Crystal; Symmetry; Case; Theory; Remark; Result
α-Al2O3; R-3c; interstitial Ni, charge 0; DFT-r2SCAN; such values missed their lab check, which had only other elements; "Al 2p initial-state CLS (binding-energy scale, perfect-crystal reference) of one atom at a distance of 3.2 Å from the defect centre 0.00 eV; Al 2p initial-state CLS (binding-energy scale, perfect-crystal reference) of one atom at a distance of 4.8 Å from the defect centre 0.14 eV"
aluminum nitride; -; Ge(Al)-V(Al) complex, charge state -2; DFT-r2SCAN; such values missed their lab check, which had only other elements; "initial-state Al 2p core-level binding energy shift relative to the pristine crystal, averaged over 2 atoms at 2.7 Å from the defect center (lower value of 2 inequivalent site types at that distance) -1.18 eV; mean Al 2p BE shift vs. defect-free bulk in the initial-state approximation (2 atoms 2.7 Å from the defect centre, higher-valued of 2 groups at this distance) -1.06 eV; ΔE_B(Al 2p) relative to the perfect crystal (initial state, mean of 2 atoms 3.4 Å from the defect centre) -1.36 eV; Al 2p initial-state CLS (binding-energy scale, perfect-crystal reference) of one atom at a distance of 3.8 Å from the defect centre -1.22 eV; ΔE_B(Al 2p) relative to the perfect crystal (initial state, mean of 2 atoms 4.1 Å from the defect centre) -1.35 eV; ΔE_B(Al 2p) relative to the perfect crystal (initial state, mean of 2 atoms 4.4 Å from the defect centre) -1.20 eV"